First-principles data

## AlPd<sub>2</sub>Sr (Pmmn)
PET-MAD-S 1.6 (machine-learned potential) results
bulk elastic modulus: 56 GPa

## BiCl<sub>6</sub>CsPb (P312)
PBEsol results
bulk elastic modulus: 11 GPa

## AlCaN<sub>3</sub>Si (P2<sub>1</sub>)
PET-OMAD-S (machine-learned potential) results
bulk elastic modulus: 171 GPa

## AuLa<sub>2</sub>Mg<sub>4</sub>Ni (Amm2)
PBEsol results
bulk elastic modulus: 57 GPa

## Cr<sub>3</sub>Pt<sub>12</sub>V (Im-3m)
SevenNet-l3i5 (machine-learned potential) results
bulk elastic modulus: 225 GPa

## InLaSeTe<sub>2</sub>Zn (Pm)
HSE06 results
bulk elastic modulus: 17 GPa

## Al<sub>2</sub>GaNP<sub>2</sub> (Imm2)
r2SCAN results
bulk elastic modulus: 109 GPa

## CoIr<sub>3</sub>Mg<sub>4</sub>Sn<sub>4</sub> (I-42m)
r2SCAN results
bulk elastic modulus: 92 GPa

## FeMn<sub>3</sub>Ni<sub>5</sub>Pt<sub>4</sub> (Cm)
PET-OMat-S (machine-learned potential) results
remark: not the ground state
bulk elastic modulus: 164 GPa

## B<sub>4</sub>C<sub>4</sub>LiNa<sub>3</sub> (P-6m2)
PET-OMAD-S (machine-learned potential) results
bulk elastic modulus: 120 GPa

## ordered Al<sub>2</sub>Se<sub>2.5</sub>S<sub>0.5</sub> (Cm)
HSE06+D3(BJ) results
bulk elastic modulus: 47 GPa

## AgCu<sub>2</sub>Ni (R3m)
PBEsol results
bulk elastic modulus: 164 GPa

## Ag<sub>2</sub>AuS<sub>2</sub> (I4/mmm)
MACE-MPA-0 (machine-learned potential) results
bulk elastic modulus: 40 GPa

## Al<sub>6</sub>CoNiPt<sub>2</sub> (Pm)
PET-OMat-S (machine-learned potential) results
bulk elastic modulus: 141 GPa

## LaYSi2 (Amm2)
MACE-MPA-0 (machine-learned potential) results
bulk elastic modulus: 69 GPa

## Hg<sub>4</sub>Mg<sub>2</sub>S<sub>2</sub>SeTe<sub>3</sub> (P1)
r2SCAN results
bulk elastic modulus: 45 GPa